{"compound": "amorphous Ta2O5", "system": "Ti on Ta's site, mean over sites", "method": "HSE06", "remark": "this method missed its lab check; a learned potential made the glass", "vertical charge transition level above the VBM, charge 0 to -1 [eV]": 2.79, "E_CBM − ε_vert(0→-1) [eV]": 2.10, "vertical charge transition level above the VBM, charge -2 to -1 [eV]": 3.54, "E_CBM − ε_vert(-2→-1) [eV]": 1.35}
{"compound": "Co₆₁Cr₂₆Zr₁₃ metallic glass (at.%)", "method": "r2SCAN", "remark": "a learned potential made the glass", "vibrational specific heat (harmonic, T = 100 K) [J g⁻¹ K⁻¹]": 0.237, "vibrational specific heat (harmonic, T = 150 K) [J g⁻¹ K⁻¹]": 0.311, "vibrational specific heat (harmonic, T = 200 K) [J g⁻¹ K⁻¹]": 0.348, "vibrational specific heat (harmonic, T = 250 K) [J g⁻¹ K⁻¹]": 0.367, "vibrational specific heat (harmonic, T = 300 K) [J g⁻¹ K⁻¹]": 0.378, "vibrational specific heat (harmonic, T = 400 K) [J g⁻¹ K⁻¹]": 0.390}
{"compound": "a-(ZrO₂)₀.₆₄(TiO₂)₀.₂₁₇(Ta₂O₅)₀.₀₈₆(Al₂O₃)₀.₀₅₇", "method": "r2SCAN", "remark": "a learned potential made the glass", "static k value": 21.401}
{"compound": "a-B₄₆H₂₉C₁₅N₁₀ (ρ = 1.851 g/cm³)", "method": "r2SCAN+rVV10", "remark": "a learned potential made the glass; this method failed its lab check; its conductivities tend to be low", "κ_AF at 300 K [W/m-K]": 1.01, "D_th at 300 K [mm²/s]": 0.481}